Computed values

Task: estimate the HSE06 result for Ga on the W site in tetragonal BaWO₄ (sublattice concentration 1/8).
Answer: lattice constant a 5.663 angstrom, c lattice constant 12.78 angstrom, ⟨d⟩ from the doped site to its 4 NNs 1.839 angstrom and atomic volume change ΔΩ/Ω_0 0.596 %

Task: estimate the r2SCAN result for Sn on the Al site in rhombohedral Rh₃Ga₂Al₂ [R3̄m] (sublattice concentration 1/8).
Answer: lattice constant a 4.218 angstrom, c lattice constant 20.38 angstrom, ⟨d⟩ from the doped site to its 7 NNs 2.641 angstrom and atomic volume change ΔΩ/Ω_0 1.804 %

Q: What does r2SCAN give for Zn substituting for Ga (site 2 of 4) in Ga3PSb2 [Pmm2] (1 in 12)?
A: The lattice constant a is 4.162 angstrom, the cell length b is 12.41 angstrom, the c lattice constant is 5.940 angstrom, the ⟨d⟩ from the doped site to its 4 NNs is 2.518 angstrom and the atomic volume change ΔΩ/Ω_0 is -0.518 %.

Task: estimate the r2SCAN result for Ru on the vanadium site in alpha-V₂O₅ [Pmmn] (sublattice concentration 1/8).
Answer: lattice constant a 3.592 angstrom, cell length b 11.58 angstrom, c lattice constant 4.269 angstrom, ⟨d⟩ from the doped site to its 5 NNs 1.885 angstrom and atomic volume change ΔΩ/Ω_0 -0.446 %